Calculated properties

ordered Mg0.75Zn0.25SiN2 (space group R-3m) by DFT-PBEsol => hole effective mass (harmonic mean over directions) 0.914 m0
PbSbAsO6 (space group P312) by TPSS => hole effective mass (harmonic mean over directions) 0.662 m0
AlGaS3 (space group Cc) by PW91 => hole effective mass (harmonic mean over directions) 1.433 m0
ordered ZrS1.5Te0.125Se0.375, sheet by DFT-r2SCAN => hole effective mass (harmonic mean over directions) 0.227 m0
ordered Al0.25Ga0.75Te0.375Se0.375S0.25 (space group Pm) by r2SCAN+D3(BJ) => hole effective mass (harmonic mean over directions) 0.379 m0, E_mix (ref. Ga8Te3Se3S2 and Al8Te3Se3S2, both Pm) 0.593 meV/atom
CsRb3H4 (space group Pm-3m) by SCAN => hole effective mass (harmonic mean over directions) 0.802 m0
ilmenite NaSbO3 by DFT-r2SCAN (remark: doubtful) => hole effective mass (harmonic mean over directions) 4.293 m0
YBr3 (space group C2/m) by PBE+D3(BJ) (remark: doubtful) => hole effective mass (harmonic mean over directions) 1.112 m0
ordered In0.5Ga0.5As0.375P0.625 (space group Amm2) by DFT (LDA) => hole effective mass (harmonic mean over directions) 0.084 m0
SiSbAsO7 (space group P63) by DFT-r2SCAN => hole effective mass (harmonic mean over directions) 2.772 m0
PtHfS2Se2 (space group Pm) by rev-vdW-DF2 => hole effective mass (harmonic mean over directions) 0.798 m0
BiSb3Se2Te4 (space group Cm), sheet, 1 layer by PBE+D3(BJ) (remark: doubtful) => hole effective mass (harmonic mean over directions) 0.243 m0
ZrMg4GeO8 (space group I-4) by DFT-PBEsol (remark: doubtful) => hole effective mass (harmonic mean over directions) 2.972 m0
Cs4NaLiGa2Cl12 (space group R3m) by PBE+D3(BJ) => hole effective mass (harmonic mean over directions) 1.838 m0
Cd12S10TeSe (space group P1) by DFT-PBEsol => hole effective mass (harmonic mean over directions) 0.296 m0, E_mix (ref. Cd6S5Se and Cd6S5Te, both Cm) -0.026 meV/atom
Ag6TlKSe4 (space group Cm) by DFT-PBE (remark: doubtful) => hole effective mass (harmonic mean over directions) 0.421 m0
2H-WSSe, sheet, 1-layer by PBE+D3(BJ) => hole effective mass (harmonic mean over directions) 0.470 m0
ordered GeS0.5Se0.5 (space group Pm) by DFT (LDA) => hole effective mass (harmonic mean over directions) 0.452 m0
ordered SnGe2PbSe0.5S3.5 (space group Cm) by rVV10 => hole effective mass (harmonic mean over directions) 0.690 m0, E_mix (ref. SnPbGe2Se4 and SnPbGe2S4, both Pm) 7.744 meV/atom
1T-SnSe2 (space group P-3m1) by r2SCAN+rVV10 => hole effective mass (harmonic mean over directions) 0.859 m0
Mo3S4Se2 (space group Cm) by DFT-r2SCAN => hole effective mass (harmonic mean over directions) 0.721 m0
SnZrHf2Pb4O12 (space group Amm2) by DFT-r2SCAN (remark: doubtful) => hole effective mass (harmonic mean over directions) 0.689 m0
In2AlGaSe2Te2 (space group Pm), sheet, 2 layers by r2SCAN+D3(BJ) => hole effective mass (harmonic mean over directions) 1.696 m0
ordered Hf0.8Zr0.2Se2 (space group C2/m), sheet, 1-layer by r2SCAN+D3(BJ) (remark: doubtful) => hole effective mass (harmonic mean over directions) 0.196 m0